crystal	system	method	remark	E_seg at the most stable site (reference: most stable site in bulk W, negative = bound) [eV]
Ru at the Σ5 (210)[001] symmetric tilt boundary in body-centred cubic W	solute coverage 1.11 atoms/nm²	RPBE	the same calculation in r2SCAN missed its lab check	-1.38